Simulation summary

NaAlSe2 [I-42d] by HSE06 hybrid DFT => lattice parameter along the a axis 6.574 Å, unit cell dimension c 9.792 Å
Ag₃Sn intermetallic [P6₃/mmc, no. 194], (0001) face, 9.5 Å slab by DFT (PBEsol) => surface energy γ 0.76 J m-2